First-principles data

- interstitial Ag in OH-containing a-SiO2 at one OH group per six Si, charge q = 0, average of all cells: r²SCAN (remark: the glass is a bond-switching model) Bader charge of Ag at the transition state of migration 0.16 e, total magnetization at the diffusion saddle point 1 μ_B, nearest-neighbour distance of Ag at the migration saddle point 2.33 angstrom, glass strain energy at the top of the migration barrier 0.41 eV
- orthorhombic iridium monosilicide [Pnma], silver atom occupying a silicon lattice site: r²SCAN partial charge on silver from Bader analysis 0.04 e, magnetic moment on the Ag atom 0 μ_B, Ω_rel 6.2 Å3, d_min(Ag-Ir) 2.65 angstrom, d_min(Ag-Si) 2.69 angstrom
- orthorhombic rhodium silicide [Pnma], silver atom occupying a rhodium lattice site: r²SCAN partial charge on silver from Bader analysis -0.23 e, magnetic moment on the Ag atom 0 μ_B, Ω_rel 4.8 Å3, d_min(Ag-Si) 2.49 angstrom, d_min(Ag-Rh) 2.80 angstrom
- interstitial Ag in amorphous BN with sp²-hybridized bonding, charge q = +1, average of all cells: r²SCAN (remark: the glass is a bond-switching model) Bader atomic charge of Ag at the migration starting point 0.58 e, total spin moment at the initial state (IS) of the hop 0.0 μ_B, nearest-neighbor distance of Ag in the initial state of migration 2.18 angstrom, deformation energy of the glass, initial site of the hop -1.88 eV